According to TASK, V_Si near the SiO2/Si0.25Ge0.75(001) interface (Si0.25Ge0.75 strain-relaxed) (0.2 Å deep in the a-SiO2 layer measured from interface 1, bonded to 2 O and 2 Si) (remark: one site in one model; the defect moves or rebonds away from this site; includes a wider rearrangement of the stack; not converged with the cell's size; the same calculation in HSE06 missed its lab check) has an ε(0/-2) − E_VBM, Si0.25Ge0.75 of 0.81 eV.